r2SCAN gives RuIr7 (No. 225) an elastic constant (C11) of 629 GPa, an elastic constant (C12) of 245 GPa and an elastic constant (C44) of 285 GPa.

r2SCAN+rVV10 gives Ba7As3 (No. 186) an elastic constant (C11) of 41.2 GPa, an elastic constant (C12) of 14.8 GPa, an elastic constant (C13) of 11.2 GPa, an elastic constant (C33) of 27.4 GPa and an elastic constant (C44) of 10.9 GPa.

r2SCAN gives CsIO4 (No. 62) an elastic constant (C11) of 21.5 GPa, an elastic constant (C12) of 14.6 GPa, an elastic constant (C13) of 8.9 GPa, an elastic constant (C22) of 30.8 GPa, an elastic constant (C23) of 11.5 GPa and an elastic constant (C33) of 31.2 GPa.

r2SCAN predicts that Sc6PdP2Se3 (No. 12) has an elastic constant (C44) of 72.9 GPa, an elastic constant (C55) of 41.4 GPa, an elastic constant (C66) of 39.1 GPa, an elastic constant (C15) of 14.8 GPa, an elastic constant (C25) of -7.5 GPa and an elastic constant (C35) of -9.7 GPa.

r2SCAN+U gives MnP2O7 (P21/c) an elastic constant (C46) of -22.3 GPa.

r2SCAN predicts that Cr2MnC (No. 63) has an elastic constant (C44) of 124 GPa, an elastic constant (C55) of 179 GPa and an elastic constant (C66) of 121 GPa.

r2SCAN predicts that Ca2Pt4ZnAl3 (No. 115) has an elastic constant (C11) of 145 GPa, an elastic constant (C12) of 92.2 GPa, an elastic constant (C13) of 107 GPa, an elastic constant (C33) of 160 GPa, an elastic constant (C44) of 41.6 GPa and an elastic constant (C66) of 41.6 GPa.

r2SCAN predicts that Mg4CuAu3 (No. 166) has an elastic constant (C11) of 153 GPa, an elastic constant (C12) of 64.9 GPa, an elastic constant (C13) of 48.5 GPa, an elastic constant (C33) of 163 GPa, an elastic constant (C44) of 28.8 GPa and an elastic constant (C14) of -23.1 GPa.

r2SCAN predicts that La2SnF8 (No. 12) has an elastic constant (C11) of 95.0 GPa, an elastic constant (C12) of 65.5 GPa, an elastic constant (C13) of 39.9 GPa, an elastic constant (C22) of 181 GPa, an elastic constant (C23) of 91.3 GPa and an elastic constant (C33) of 122 GPa.

r2SCAN+rVV10 predicts that La5PdSe4 (No. 139) has an elastic constant (C11) of 110 GPa, an elastic constant (C12) of 73.6 GPa, an elastic constant (C13) of 35.6 GPa, an elastic constant (C33) of 149 GPa, an elastic constant (C44) of 20.9 GPa and an elastic constant (C66) of 72.0 GPa.

r2SCAN gives Sc4C2SeS (No. 187) an elastic constant (C11) of 251 GPa, an elastic constant (C12) of 70.2 GPa, an elastic constant (C13) of 60.9 GPa, an elastic constant (C33) of 270 GPa and an elastic constant (C44) of 91.5 GPa.

r2SCAN+rVV10 predicts that VSbSe3 (Pnma) has an elastic constant (C11) of 50.3 GPa, an elastic constant (C12) of 27.5 GPa, an elastic constant (C13) of 21.5 GPa, an elastic constant (C22) of 109 GPa, an elastic constant (C23) of 20.5 GPa and an elastic constant (C33) of 43.5 GPa.